We ran r²SCAN on a (0001)-oriented surface of trigonal Br2 Ca2 Se1 (P-3m1) and found that its specific surface energy is 0.0 J m-2.
When the (11-21) surface of LaAg2Al3 (P6/mmm) is calculated with r²SCAN, the E<sub>vac</sub> − E<sub>F</sub> is 4.0 eV.
We ran HSE06 on ThSi2-type yttrium disilicide (I4<sub>1</sub>/amd) and found that its calculated E<sub>g</sub> is 0.0 eV. In the lab, YSi2 (phase not stated) shows a band gap of 0 eV (metallic, no gap).
When a (10-10)-oriented surface of NiAs-type chromium monoselenide is calculated with r²SCAN, the specific surface energy is 0.6 J m-2.